{"compound": "the aqueous cleavage of the Si-O bond of Si(OH)2-O in the ring Si(OH)2O(SiH2O)4 (a cluster model of SiO2) by HF2⁻ with NH4⁺", "system": "3 further explicit waters, etchant at 1 mol/L, its parts already together, associative path", "method": "ωB97M-V/C-PCM//B3LYP-D4", "remark": "this method missed its lab check", "effective activation Gibbs energy at 25 °C (maximum rise above the lowest preceding minimum, reactants included) [kJ mol⁻¹]": 42.8, "log10 of the reaction rate per bond in 1/s from the Eyring equation at 25 °C with the preassociated etchant complex at 1 M": 5.3}
{"compound": "rupture of the Hf-O bond in Hf(OH)3-OY(OH)2(H2O), a doped or mixed HfO2 cluster model, by HCl (aq)", "system": "pathway with the new ligand coordinating to the metal first, 3 additional explicit waters, preformed etchant complex at 1 mol/L", "method": "r2SCAN-D4/SMD//B3LYP-D4", "remark": "this method missed its lab check; the metal has fewer neighbors than in many solids, so may react far more easily than its film; the metal may hold too few waters; ωB97M-V's barriers on metals are below measured ones; forms with a further bridge, which can be much lower, were left out", "effective activation Gibbs energy at 25 °C (maximum rise above the lowest preceding minimum, reactants included) [kJ mol⁻¹]": 57.8, "log10 of the reaction rate per bond in 1/s from the Eyring equation at 25 °C with the preassociated etchant complex at 1 M": 2.7}
{"compound": "rupture of the Hf-O bond in Hf(OH)3-OY(OH)2(H2O), a doped or mixed HfO2 cluster model, by HF (aq)", "system": "3 extra explicit H2O, [etchant] = 1 M, incoming ligand coordinates to the metal first", "method": "ωB97M-V/C-PCM//B3LYP-D4", "remark": "this method missed its lab check; a structure keeps a stray imaginary mode; the metal has fewer neighbors than in many solids, so may react far more easily than its film; the metal may hold too few waters; ωB97M-V's barriers on metals are below measured ones; forms with a further bridge, which can be much lower, were left out", "effective activation Gibbs energy at 25 °C (maximum rise above the lowest preceding minimum, reactants included) [kJ mol⁻¹]": 60.7, "log10 of the Eyring rate constant per bond (s⁻¹) at 25 °C and 1 M etchant": 2.2}
{"compound": "oxidative attack of aqueous ClO⁻ on the Si–Ge bond of the SiH(OH)2–GeH3 cluster model of SiGe", "system": "with 3 extra explicit solvent waters and 1 molar etchant, an alternative (concerted oxidation) to the lowest-lying pathway found", "method": "ωB97M-V/C-PCM//B3LYP-D4", "remark": "this method missed its lab check; only the oxidant's O transfer was searched, and its Cl transfer may be much faster; ωB97M-V's barriers for Ge and SiGe are far above those from measured etch rates", "effective activation Gibbs energy at 25 °C (maximum rise above the lowest preceding minimum, reactants included) [kJ mol⁻¹]": 33.9}
{"compound": "aqueous cleavage of the Ge-O bond of Ge(GeH3)(OH)2-OGeH3 (a cluster model of germanium's native oxide) by water", "system": "3 additional explicit water molecules, pure water, associative mechanism", "method": "ωB97M-V/C-PCM//B3LYP-D4", "remark": "this method missed its lab check", "effective activation Gibbs energy at 25 °C (maximum rise above the lowest preceding minimum, reactants included) [kJ mol⁻¹]": 86.5, "log10(k_Eyring/s⁻¹) per bond at 25 °C in pure water": -2.4}
{"compound": "aqueous oxidation of the Si-Si bond of Si(OH)3-SiH2PH2 (a cluster model of phosphorus-doped silicon) by H2O2", "system": "microsolvated by 3 additional H2O, etchant at 1 M, multistep oxidative route, not the lowest identified", "method": "r2SCAN-D4/SMD//B3LYP-D4", "remark": "this method missed its lab check", "effective activation Gibbs energy at 25 °C (maximum rise above the lowest preceding minimum, reactants included) [kJ mol⁻¹]": 62.2}
{"compound": "Si(CH2NH2)(OH)2-OSiH3 + F⁻ Si-O bond-cleavage step in water, on a cluster model of a low-κ film or silane monolayer", "system": "3 additional explicit water molecules, 1 M etchant, associative pathway, not the lowest path found", "method": "ωB97M-V/C-PCM//B3LYP-D4", "remark": "this method missed its lab check", "effective activation Gibbs energy at 25 °C (maximum rise above the lowest preceding minimum, reactants included) [kJ mol⁻¹]": 64.8}
{"compound": "cleavage of the Si–N bond of the silicon nitride cluster model Si(OH)3-NHSi(OH)3 by H3PO4 in aqueous solution", "system": "3 additional explicit water molecules, 1 M etchant, associative pathway, not the lowest path found", "method": "LC-ωPBE-D3(BJ)/SMD//B3LYP-D4", "remark": "this method missed its lab check; ωB97M-V's Si-N barriers are far below those from measured etch rates", "effective activation Gibbs energy at 25 °C (maximum rise above the lowest preceding minimum, reactants included) [kJ mol⁻¹]": 37.1}